Calculated properties

| Formula | Symmetry | System | Functional | Density of states N(E) averaged over approximately E_F ± 0.4 eV [states/eV per atom] |
|---|---|---|---|---|
| Sn3Se4 | R-3m | neutral O interstitial, 28-atom cell | hybrid DFT (HSE06) | 0.296 |